Calculations on a (11-20)-oriented trigonal Sn6PdBa2 surface in P-3m1 with r²SCAN yield a surface energy of 0.4 J/m2.
With HSE, we obtain for tetragonal InZn2AgTe4 in I-42m a theoretical least direct gap of 1.53 eV.